- amorphous Ga2O3, O vacancy holding one H (charge 0; as H on metal; the missing O was bonded to 3 Ga; nearest metals Ga at 1.8 Å, Ga at 1.9 Å, Ga at 2.1 Å, Ga at 3.1 Å and Ga at 3.3 Å): r²SCAN (remark: not checked against measurements; a learned potential made the glass; this form is never the stable one in HSE06) standard deviation σ of the entire In, Ga and H hyperfine pattern in ESR 105.6 mT, rms width of the whole ESR spectrum from In, Ga and H hyperfine coupling with the dominant nucleus omitted 47.9 mT, effective fraction of the ~180-atom cell over which the spin is delocalised (participation ratio) 0.042
- one Ta atom on free-standing monolayer 1T-HfSe2 with one Se vacancy in the upper face, where it lands from above, in a periodic sheet of 47 atoms: HSE06+rVV10 on r2SCAN+rVV10 geometries E_HOMO − E_vac (atom side) -5.31 eV, LUMO energy relative to the vacuum level on the atom's side -4.56 eV
- Mo (bcc)–PdAl (B20) heterojunction with (110)/(001) interface planes, bottom-to-top order, 20:6 surface-cell match, maximum strain 0.9%, 5° twist between close-packed rows of successive crystals: PBEsol + Landauer transport (remark: the same calculation in r2SCAN missed its lab check on sharp joins of pure metals; an idealized interface) areal resistance 3.22 fΩ m², mean electron reflectance for upward incidence from the lower Mo 82.9 %, mean R for electrons entering the interface from the upper PdAl 47.4 %, conductance per area from the Landauer formula 0.2025 ×10¹⁵ S/m²
- the reaction Ti(CH3)2* → Ti(CH3)* + CH3* on Si-terminated C49-TiSi2(021) (axes a < c < b): rev-vdW-DF2 (remark: the path may not begin at the reactant's pose; DFT didn't follow the whole path) Ti–C distance in the transition state, breaking bond 2.32 angstrom, magnitude of the imaginary frequency at the transition state in the rigid-slab approximation 59 1/cm, net QTAIM charge on the adsorbate in the transition state 0.18 e, ZPE correction to the forward barrier -0.04 eV
- uncharged aqueous species [VO₂Cl(H₂O)₃], singlet state, octahedral geometry: ωB97M-V/SMD//B3LYP-D4 with 12 explicit outer waters summed IAO partial charge of the outer waters 0.20 e
- wurtzite GaN [P63mc], Sc on Ga's site next to interstitial H, charge +1, Cs symmetry, local vibrational mode: the 4th highest of 5, mostly of atoms other than the defect's H, in a phonon gap: r²SCAN (remark: its lab check passed, but had no case like this) deuterium isotopic shift Δν in the harmonic approximation (D substituted for the defect H) -10.8 1/cm, harmonic frequency ratio r = ω(H)/ω(D) for deuterium substitution of the defect's hydrogen 1.022, ν_harm(¹⁵N) − ν_harm(¹⁴N) for substitution of one N at a distance of 1.02 Å from the defect H -10.9 1/cm
- the gas-phase ion-pair formation e⁻ + SeS2 → SeS⁺ + S⁻ + e⁻: PBE0-D3(BJ)//ωB97X-D3(BJ) (remark: not checked against measurements) thermochemical reaction threshold ΔE(0 K) 9.59 eV
- polar orthorhombic (Pca21) ZrO2 with S on 3.12% of the anion sites, relaxed lattice, Zr₃₂O₆₂S₂ simulation cell: r2SCAN+rVV10 cell volume per cation 34.42 Å3, mean polar shift of the anions from ideal fluorite positions 0.331 angstrom
- IGZO [P2/m, #10], complex of a Zn-site vacancy and the H interstitial, cation-ordered structure, total magnetic moment 1 μB for q = 0 and 0 μB for q = -1: r²SCAN (remark: one charge is never the lowest (negative U); from an extrapolated curve; such barriers missed their lab check, and real ones can be far lower) Marcus barrier for electron capture in charge state 0 1.13 eV, classical thermal barrier for hole capture from the 1D configuration-coordinate model, starting charge state -1 0.03 eV, Marcus barrier for hole capture in charge state -1 0.03 eV
- hydroxylated wurtzite ZnO(0001) with 5.6 bridging OH/nm², reaction O-ZnEt* + O → O-Zn(CH2CH2)* + OH (hydrogen abstraction by a radical; following O-H* + ZnEt2 → O-ZnEt* + C2H6; the grafted Zn is bonded to one O and one OH of the surface), 1.08 nm² surface cell: r2SCAN+rVV10 (remark: not checked against measurements; charge probably enters the slab's conduction band, so it's sensitive to the k-mesh and method; the polar slab has an unscreened field) E(separated products) − E(separated reactants) -0.66 eV, energy of the separated products relative to the separated reactants, at the best site found -0.74 eV
- Ru(0001), with a full layer of H in fcc hollows, N atom (in C7H20NSi, which has no bond to the surface; bonded to H, 2 C and Si) of reacted SiMe3(NEt2) (turned into C7H20NSi (with H from the slab, with no bond to the surface)), coverage 0.99 per nm²: PBEsol ΔSCF on r2SCAN+rVV10 geometries (remark: its lab check passed, but had no case like this; other products may be lower; the hole is probably overscreened in this small cell; a charge-transfer final state, so the main line may lie higher) EB(N 1s) (EF = 0, calibrated to one experimental line) 401.70 eV
- zinc blende AlN with compensating vacancies on 4.17% of the cation sites and compensating vacancies on 4.17% of the N sites, stress-free, Al46N46 cell: PBEsol (remark: the same calculation in HSE06 missed its lab check) calculated band gap (counting any defect levels) 0.6 eV
- hydroxylated m-ZrO₂(1̄11) with 4.5 bridging OH groups per nm², reaction O-H* + O-Zr(NMe2)3* → (O)2Zr(NMe2)2* + HNMe2 (later ligand exchange; following O-H* + Zr(NMe2)4 → O-Zr(NMe2)3* + HNMe2; the grafted Zr is bonded to two O of the surface), 1.33 nm² surface cell: transition-state theory on ωB97M-V//r2SCAN+rVV10 (remark: r2SCAN+rVV10 missed its lab check on barriers; the products lie above the transition state) log10(k/s⁻¹) at 100 °C -3.9, log10(k/s⁻¹) at 200 °C -0.3, log10(k/s⁻¹) at 300 °C 2.1, log10(k/s⁻¹) at 400 °C 3.8
- near-interface V_Si in a SiO₂/Si₀.₇₅Ge₀.₂₅(110) stack (Si₀.₇₅Ge₀.₂₅ strained to Si), at a depth of 4.5 Å in the Si₀.₇₅Ge₀.₂₅ from interface 2, with 1 Ge + 3 Si as nearest neighbors: r²SCAN (remark: one site in one model; shallow levels aren't counted; a broken-symmetry spin state) preferred charge state in the p-type limit (Fermi level at the Si₀.₇₅Ge₀.₂₅ VBM) 0.00 e, stable charge q at the Si₀.₇₅Ge₀.₂₅ conduction-band edge Fermi level position -1 e
- (0001) surface of 4H-SiC with every top-layer Si atom terminated by a single OH, Si atom (in C3H9Si; bonded to 3 C, and to O of the surface) of the adsorbed product of the step O-H* + SiMe3(NMe2) → O-SiMe3* + HNMe2, surface coverage 1.02 nm⁻²: PBEsol ΔSCF on r2SCAN+rVV10 geometries (remark: its lab check passed, but had no case like this; an idealized termination; the product may have lower forms) silicon 2p3/2 ionisation energy referred to the adsorbate-free surface's vacuum level after calibration against a single measured line 105.69 eV, ΔBE(Si 2p3/2) vs. the substrate peak 0.40 eV
- ruthenium aluminide [Pm3̄m, #221], under hydrostatic tension: r²SCAN (remark: run without spin, though a magnetic state lies lower at the highest stress) stiffness of the softest long-wavelength acoustic mode at 8% mean linear strain 47.0 GPa, stiffness of the softest long-wavelength acoustic mode at 10% mean linear strain 40.2 GPa